We ran DFT (r2SCAN) on tetragonal ZrAu (P4/mmm) and found that its ε_2 at 0.5 eV excluding the intraband (Drude) term is 45, its ε_2 at 0.75 eV excluding the intraband (Drude) term is 39, its ε_2 at 1 eV excluding the intraband (Drude) term is 28, its ε_2 at 1.25 eV excluding the intraband (Drude) term is 22, its ε_2 at 1.5 eV excluding the intraband (Drude) term is 13 and its ε_2 at 2 eV excluding the intraband (Drude) term is 9.0.